| Crystal | Space group | System | Theory | Remark | Total magnetization of the cell [μ_B] | Largest on-site spin moment [μ_B] |
|---|---|---|---|---|---|---|
| ZnO | F-43m | As substituting for O, 1 in 16 | BLYP+D3 | - | 1 | 0.424 |
| ZnInGeN3 | P21 | neutral Zn-on-Ge antisite, 36-atom cell | r2SCAN | doubtful: the moment doesn't fit the electron count, so bands are partly filled on this k-mesh | 1.85 | 0.424 |
| triclinic Mg2Cd2Zn4AsTe7 | P1 | near configuration | GAM | doubtful: the moment doesn't fit the electron count, so bands are partly filled on this k-mesh | 0.526 | 0.048 |
| TiSi4C5 | Cm | neutral Si vacancy (site 4 of 4), 30-atom cell | r2SCAN | - | 2 | 0.316 |
| wolframite-type MgWO4 | - | substitutional cobalt impurity at the tungsten site, with 25% cobalt | PBEsol | - | 3 | 1.379 |
| Na2NiFeF7 weberite | - | neutral iron vacancy, 44-site supercell | HSE06 | not the ground state | 20 | 4.265 |
| tetragonal RbLiCdS2 | I-4m2 | neutral lithium on the cadmium site, 25-site supercell | SCAN+rVV10 | doubtful: the moment doesn't fit the electron count, so bands are partly filled on this k-mesh | 0.710 | 0.058 |
| triclinic Na2SVO4F3 | P-1 | neutral oxygen vacancy (site 1 of 4), 44-site supercell | r2SCAN | - | 8 | 1.635 |